bare W(110), intact adsorbed SiCl4, coverage 0.88 per nm² by r²SCAN on r²SCAN+rVV10 geometries (remark: at best metastable, as a reacted form is lower) -> work function (WF) of the surface with the adsorbed species 4.04 eV
clean (100) surface of TiN, adsorbed product of the step GaMe3 → GaMe2* + Me*, coverage 0.86 × 10¹⁴ cm⁻² by r²SCAN on r²SCAN+rVV10 geometries (remark: the program warned about the relaxation's electronic state; the product may have lower forms) -> work function (WF) of the surface with the adsorbed species 3.49 eV
adsorbate-free Ir(111), adsorbed product of the step Ta(NMe2)5 → Ta(NMe2)4* + NMe2*, coverage 0.98 × 10¹⁴ cm⁻² by r²SCAN on r²SCAN+rVV10 geometries (remark: the product may have lower forms) -> work function (WF) of the surface with the adsorbed species 3.37 eV
adsorbate-free Rh(111), intact adsorbed Al(NMe2)3, coverage 1.01 × 10¹⁴ cm⁻² by r²SCAN on r²SCAN+rVV10 geometries -> work function (WF) of the surface with the adsorbed species 3.31 eV
bare Cu(111), intact adsorbed CF3I, coverage 1.14 per nm² by r²SCAN on r²SCAN+rVV10 geometries -> work function (WF) of the surface with the adsorbed species 4.60 eV